Calculated properties

| crystal | system | method | remark | quadrupole coupling C_Q of ¹¹⁵In [MHz] |
|---|---|---|---|---|
| amorphous InGaZnO₄ | In atom (bonded to 6 O; 2.70 Å from the defect) at interstitial H (charge -1; as a hydroxyl; nearest metals Ga at 2.4 Å, Zn at 2.7 Å, In at 2.7 Å, Ga at 2.9 Å and Ga at 3.0 Å) | HSE06 on r2SCAN geometries | such values missed their lab check, which had only other elements; a learned potential made the glass; metals trap two of the electrons, and in HSE06 such forms are almost never as stable as charge +1; includes a lasting rearrangement of the glass; the sign means little, as η is near 1 | -135 |